Task: estimate the r²SCAN's bands fitted to HSE06's (with spin-orbit coupling) result for MgBeSe2 (space group I-42d).
Answer: input bandgap (HSE06+SOC) 3.49 eV

Task: estimate the r²SCAN+rVV10 result for a (20-1)-oriented Pt7Cu5 surface (space group #12).
Answer: surface formation energy 2.28 J/m²

Q: What does r2SCAN give for Y2B4C (space group #55)?
A: The ΔH_f is -0.55 eV atom⁻¹.

Task: estimate the r²SCAN0 result for ν-DyBO3.
Answer: mass per unit volume 6.74 g/cm^3 and energy relative to competing phases 33 meV per atom
In experiments on DyBO3 (P-1), the density is 7.113 g/cm³ (χ-DyBO3 (triclinic), polymorph made under high pressure).